We ran DFT (PBEsol) on MgYSn₂ in I4/mmm, #139 and found that its wavenumber of the lowest-lying optical phonon at the Brillouin zone centre (negative if imaginary) is 103.5 cm⁻¹. When a neutral Sn-on-Se antisite (next to 2 Ge and 1 Sn) in a sheet of Ge₆SnSe₈ (30-atom cell) is calculated with HSE06 hybrid DFT, the ionisation energy is 5.16 eV. When a KLiZnTe₂(100) slab in I4̄m2, #119 (4.3 Å film) is calculated with HSE06 hybrid DFT, the theoretical E_g is 2.76 eV. We ran DFT (PBEsol) on a CdAlAsSe(112̄0) slab in R3m, #160 (8.2 Å film) and found that its surface energy γ is 0.51 J m-2.